Computed values

HSE run on MgScY2 (space group P4/mmm, tetragonal) finished: minimum optical phonon frequency ω_min at the Γ point (imaginary modes negative) = 93.48 1/cm
r²SCAN run on O4PRb2Tl (space group Imm2, orthorhombic) finished: volume per atom = 18.9 Å^3/atom
SCAN run on L12 NbZn3 (space group Pm-3m) finished: DOS near EF (about ±0.2 eV) = 0.320 states/eV per atom, mean Fermi speed = 5.821 10⁵ m/s
r²SCAN run on ordered Sn0.25Si0.25Ge0.5 (space group Fmm2, orthorhombic), +3% biaxial strain parallel to (010) finished: DOS near EF (about ±0.2 eV) = 0.052 states/eV per atom, energy relative to the unstrained structure = 15.79 meV/atom, average in-plane stress (tensile positive) = 3.081 GPa
r²SCAN+rVV10 run on MnO3Si (space group Pmma, orthorhombic) (remark: not the ground state) finished: net magnetic moment μ = 1.00 μ_B/atom
mTASK run on HgNaS4Sb (space group I-4, tetragonal) finished: computed minimum direct band gap = 2.999 eV
HSE run on ordered Sn0.6Si0.3Ge0.1 (space group R3m, rhombohedral), under uniaxial strain of +0.5% in the [11-20] direction finished: energy relative to the unstrained structure = 0.266 meV/atom, σ_uniaxial (tensile > 0) = 0.594 GPa
PBEsol+DMFT run on MgRuIrSn (space group F-43m) finished: largest persistent d-electron local moment in the paramagnet = 0.061 μB, instantaneous d-shell moment (maximum over sites) = 1.360 μB, quasiparticle mass enhancement = 1.113
rev-vdW-DF2 run on ordered Hf0.2Zr0.8 (space group Immm, orthorhombic) (remark: doubtful: the cells may differ in a second way, such as a distortion that only some of them made, so their differences needn't come from the stated change) finished: DOS near EF (about ±0.2 eV) = 0.929 states/eV per atom
optB88-vdW run on As2Ni2Sr (space group I4/mmm, tetragonal), +3% biaxial strain parallel to (100) finished: DOS near EF (about ±0.2 eV) = 0.659 states/eV per atom, energy relative to the unstrained structure = 13.16 meV/atom, average in-plane stress (tensile positive) = 3.531 GPa
rVV10 run on TaMoSSe3 (space group P3m1) (remark: without LO-TO splitting) finished: highest phonon wavenumber at q = 0 (without LO–TO splitting) = 352 1/cm
r²SCAN run on Al3RuSn2Y3 (space group P-62m, hexagonal), with the lattice vectors of Sc3RuAl3Sn2 finished: DOS near EF (about ±0.2 eV) = 0.337 states/eV per atom
GGA-PBEsol run on In2LaO6Sc (space group R-3, rhombohedral), under uniaxial strain of +1.6% in the [11-20] direction, other dimensions fixed finished: total (electronic + ionic) dielectric constant = 17.2
PET-MAD-S 1.6 (machine-learned potential) run on ZnAl2Te4 (space group Fd-3m) finished: lattice thermal conductivity at 300 K, averaged over x, y and z = 4.995 W/mK, isotropic average of the lattice thermal conductivity tensor at 300 K in the absence of isotopic disorder = 5.082 W/mK
BEEF-vdW run on GeSY2 (space group I-42d, tetragonal) finished: formation energy from the elements = -1.02 eV per atom
HSE06+D3(BJ) run on MoReS3Te (space group P3m1, trigonal) finished: volume per atom = 17.7 Å^3/atom
GGA-PBEsol run on Ca2H4Pt (space group I4/mmm, tetragonal) finished: volume per atom = 11.7 Å^3/atom
HSE run on Au2CaPd3 (space group P6/mmm, hexagonal) finished: computed bandgap = 0.00 eV
vdW-DF-cx run on FeHf2Mn3 (space group R-3m, rhombohedral), under uniaxial strain of +1% in the [0001] direction finished: DOS near EF (about ±0.2 eV) = 0.992 states/eV per atom, spin polarization near the Fermi level = -0.94 %, largest local spin magnetic moment μ_spin = 1.406 μB
M06-SX run on α-quartz O2Si (space group P3221, trigonal), at p = 3 GPa finished: computed bandgap = 8.56 eV; vs expt.: O2Si (hexagonal, P3121) at ambient pressure: band gap 8.9 eV (direct)
GGA-PBEsol run on SSb2SeTe2 (space group P-1, triclinic) finished: formation energy from the elements = -0.12 eV per atom
MS2 run on RhV (space group Pm-3m, cubic) finished: net magnetic moment μ = 0.91 μ_B/atom
GGA-PBEsol run on FeMg3Sc2 (space group P4/mmm, tetragonal) finished: K0 = 56 GPa
GGA-PBEsol run on As2B4PSb (space group R3m, rhombohedral), +1% biaxial strain parallel to (11-20) finished: minimum optical phonon frequency ω_min at the Γ point (imaginary modes negative) = 89.60 1/cm